DFT results

* CdLaAu2Zn2 (C2/m), on the lattice of MgLaAu2Zn2: DFT (r2SCAN) average DOS within approximately ±0.2 eV of the Fermi level 0.497 states/eV per atom, arithmetic mean of the Voigt and Reuss shear moduli 27.16 GPa, isotropic Young's modulus in the Voigt–Reuss–Hill (VRH) scheme 74.25 GPa, Poisson's ratio (Hill) 0.367, polycrystalline P-wave velocity 3.509 km s⁻¹, polycrystalline shear wave velocity 1.609 km s⁻¹
* tetragonal ZrHf2Al4 (I4/mmm, tetragonal): SG4 average DOS within approximately ±0.2 eV of the Fermi level 0.580 states/eV per atom
* rhombohedral PdCu (R-3m, rhombohedral), at 3 gigapascals: DFT-LDA average DOS within approximately ±0.2 eV of the Fermi level 0.438 states/eV per atom, ⟨vF⟩ 6.735 10⁵ m/s
* hexagonal Mg2NiAl (P63/mmc, hexagonal), uniaxial [1-100] strain of +1.5%, laterally clamped: MS-PBEl average DOS within approximately ±0.2 eV of the Fermi level 0.351 states/eV per atom